beta-Si₃N₄, N monovacancy neighboring substitutional O on the N site, first N site 3-coordinate by Si, mean 1.73 Å, second N site 3-coordinate by Si, mean 1.74 Å, spin-only moments 0 μB (charge +2) and 1 μB (charge +1), charge +2 in a higher-lying local minimum by DD-r²SCAN + one-dimensional multiphonon theory with HSE06 coupling (remark: one charge is never the lowest (negative U); the pair isn't bound at some charges; other routes probably dominate; depends on where the coupling is taken; such values missed their lab check badly, and real capture can be far faster) → direct multiphonon-emission cross section for valence-band hole capture at 300 K, q = +1 3.1e-22 cm²
diamond cubic Si [Fd-3m], substitutional Zn atom neighboring a substitutional Sb atom, total spin moment of 1 μB in the 0 charge state and 0 μB in the -1 charge state by HISS + one-dimensional multiphonon theory with HSE06 coupling (remark: from an extrapolated curve; other routes probably dominate; such values missed their lab check badly, and real capture can be far faster) → direct MPE electron capture cross section at 300 K (initial charge 0) 1.8e-23 cm², direct multiphonon-emission cross section for valence-band hole capture at 300 K, q = -1 4.9e-15 cm²
InGaZnO₄ [P2/m], Zn monovacancy neighboring substitutional Al on the Ga site, cation-ordered structure, total magnetic moment 1 μB for q = -1 and 0 μB for q = -2 by DD-r²SCAN + one-dimensional multiphonon theory with HSE06 coupling (remark: one charge is never the lowest (negative U); the carrier changes its orbital on the way; from an extrapolated curve; near or past the s-wave limit, so it only shows fast capture; such values missed their lab check badly, and real capture can be far faster) → direct multiphonon-emission cross section for valence-band hole capture at 300 K, q = -2 4.7e-14 cm²
CuAu-I ordered InGaAs₂ [P-4m2], As on the Ga site, total spin moment of 1 μB in the +1 charge state and 0 μB in the 0 charge state by r²SCAN + one-dimensional multiphonon theory with HSE06 coupling (remark: one charge would lose its carrier to a band; other routes probably dominate; such values missed their lab check badly, and real capture can be far faster) → direct multiphonon-emission cross section for valence-band hole capture at 300 K, q = 0 4.7e-18 cm²
HfZrO₄ [Pc], N at an interstitial site, M_tot = 0 μ_B at q = +5, M_tot = 1 μ_B at q = +4, metastable state at q = +4 by HISS + one-dimensional multiphonon theory with HSE06 coupling (remark: one charge is never the lowest (negative U); an unsure charge correction; the carrier changes its orbital on the way; one vibration describes it poorly; a lower structure may be missing; from an extrapolated curve; other routes probably dominate; near or past the s-wave limit, so it only shows fast capture; such values missed their lab check badly, and real capture can be far faster) → direct MPE electron capture cross section at 300 K (initial charge +5) 2.4e-14 cm²
cubic BAs, substitutional Cr on the B site, total spin moment of 3 μB in the 0 charge state and 4 μB in the -1 charge state by DD-r²SCAN + one-dimensional multiphonon theory with HSE06 coupling (remark: from an extrapolated curve; other routes probably dominate; such values missed their lab check badly, and real capture can be far faster) → direct MPE electron capture cross section at 300 K (initial charge 0) 6.5e-23 cm²
antiferrodistortive SrTiO₃, substitutional Pd on the Ti site, total spin moment of 0 μB in the 0 charge state and 1 μB in the -1 charge state by DD-r²SCAN + one-dimensional multiphonon theory with HSE06 coupling (remark: depends on the cell's size; may include a distortion of the host itself; from an extrapolated curve; such values missed their lab check badly, and real capture can be far faster) → direct MPE electron capture cross section at 300 K (initial charge 0) 2e-16 cm²
α-quartz SiO₂, Li at an interstitial site neighboring substitutional Zr on the Si site, total spin moment of 0 μB in the +1 charge state and 1 μB in the 0 charge state by HISS + one-dimensional multiphonon theory with HSE06 coupling (remark: from an extrapolated curve; near or past the s-wave limit, so it only shows fast capture; depends on where the coupling is taken; such values missed their lab check badly, and real capture can be far faster) → direct MPE electron capture cross section at 300 K (initial charge +1) 6.2e-14 cm²
bixbyite In2O3 [Ia-3], Tc on In's site, on the In site with 6 O neighbours at a mean 2.19 Å, net spin 2 μB at charge +2 and 3 μB at charge +1, in a metastable form at charge +1 by HSE06 + one-dimensional multiphonon theory (remark: other routes probably dominate; such values missed their lab check badly, and real capture can be far faster) → direct MPE electron capture cross section at 300 K (initial charge +2) 4.8e-18 cm², direct MPE electron capture cross section at 150 K (initial charge +2) 1e-17 cm², direct MPE electron capture cross section at 450 K (initial charge +2) 3e-18 cm², electron capture coefficient Cn at 300 K by direct multiphonon capture, initial charge state +2 1.2e-10 cm³/s, activation energy of the electron capture cross-section near 300 K, charge state +2 -0.03 eV
4H-SiC, C monovacancy neighboring substitutional F on the C site, C(k) and C(k) sites, total magnetization 0 μ_B (q = +3) and 1 μ_B (q = +2), metastable structure at q = +3 by HISS + one-dimensional multiphonon theory with HSE06 coupling (remark: from an extrapolated curve; other routes probably dominate; such values missed their lab check badly, and real capture can be far faster) → direct MPE electron capture cross section at 300 K (initial charge +3) 2.7e-23 cm²
rutile GeO₂ [P4₂/mnm], substitutional Ni on the Ge site, total spin moment of 1 μB in the -1 charge state and 2 μB in the -2 charge state by r²SCAN + one-dimensional multiphonon theory with HSE06 coupling (remark: other routes probably dominate; depends on where the coupling is taken; such values missed their lab check badly, and real capture can be far faster) → direct MPE electron capture cross section at 300 K (initial charge -1) 1.4e-23 cm²
hexagonal GaN, Ga monovacancy neighboring substitutional Ge on the Ga site, total spin moment of 1 μB in the -1 charge state and 0 μB in the -2 charge state by HISS + one-dimensional multiphonon theory with HSE06 coupling (remark: from an extrapolated curve; other routes probably dominate; such values missed their lab check badly, and real capture can be far faster) → direct multiphonon-emission cross section for valence-band hole capture at 300 K, q = -2 6.8e-22 cm²
monoclinic HfO₂ [P2₁/c], substitutional Ta on the Hf site neighboring substitutional Sn on the Hf site, total spin moment of 1 μB in the 0 charge state and 0 μB in the -1 charge state by r²SCAN + one-dimensional multiphonon theory with HSE06 coupling (remark: one charge is never the lowest (negative U); from an extrapolated curve; near or past the s-wave limit, so it only shows fast capture; such values missed their lab check badly, and real capture can be far faster) → direct MPE electron capture cross section at 300 K (initial charge 0) 4.2e-14 cm²
rutile TiO2 [P42/mnm], Pd on Ti's site, net spin 0 μB at charge 0 and 1 μB at charge -1 by HSE06 + one-dimensional multiphonon theory (remark: depends on the cell's size; from an extrapolated curve; such values missed their lab check badly, and real capture can be far faster) → direct MPE electron capture cross section at 300 K (initial charge 0) 4.1e-17 cm², direct MPE electron capture cross section at 150 K (initial charge 0) 4e-17 cm², direct MPE electron capture cross section at 450 K (initial charge 0) 5e-17 cm², electron capture coefficient Cn at 300 K by direct multiphonon capture, initial charge state 0 5e-10 cm³/s, activation energy of the electron capture cross-section near 300 K, charge state 0 0.01 eV
wurtzite BeO [P6₃mc], substitutional B on the Be site, total spin moment of 0 μB in the +1 charge state and 1 μB in the 0 charge state by HISS + one-dimensional multiphonon theory with HSE06 coupling (remark: one charge is never the lowest (negative U); one vibration describes it poorly; from an extrapolated curve; other routes probably dominate; such values missed their lab check badly, and real capture can be far faster) → direct MPE electron capture cross section at 300 K (initial charge +1) 9.3e-18 cm²
tetragonal SnO, O monovacancy, total spin moment of 0 μB in the +2 charge state and 1 μB in the +1 charge state by r²SCAN + one-dimensional multiphonon theory with HSE06 coupling (remark: one charge is never the lowest (negative U); the carrier changes its orbital on the way; such values missed their lab check badly, and real capture can be far faster) → direct multiphonon-emission cross section for valence-band hole capture at 300 K, q = +1 5.1e-17 cm²